Computed values

Calculations on the isolated neutral Sc–Y diatomic system (lowest-energy state found, μ > 0 for Y(δ+) polarity) with scalar-relativistic r2SCAN yield a dipole moment (2 Å apart) of 0.18 D, a dipole moment (2.2 Å apart) of 0.19 D and a dipole moment (2.4 Å apart) of 1.72 D.